{"formula": "NbSe2", "sg": "P63/mmc", "case": "wavelength: 633, thickness: 10", "xc": "PBEsol, for the best-conducting or the mean polarisation", "remark": "above a zero of ε1 at 0.89 eV that is too damped to count", "lowest plasmon energy ħω_p (highest-conductivity or averaged polarization) [eV]": 20.60}
{"formula": "Th2P3S", "sg": "Pmma", "case": "wavelength: 633, thickness: 10", "xc": "r²SCAN, for the best-conducting or the mean polarisation", "remark": "above a zero of ε1 at 1.85 eV that is too damped to count", "lowest plasmon energy ħω_p (highest-conductivity or averaged polarization) [eV]": 17.25}
{"formula": "InSn", "sg": "I41md, tetragonal", "xc": "r²SCAN, for the best-conducting or the mean polarisation", "lowest plasmon energy ħω_p (highest-conductivity or averaged polarization) [eV]": 12.27}
{"formula": "layered LiTiO2", "sg": "R-3m", "xc": "r²SCAN, for the best-conducting or the mean polarisation", "lowest plasmon energy ħω_p (highest-conductivity or averaged polarization) [eV]": 2.10}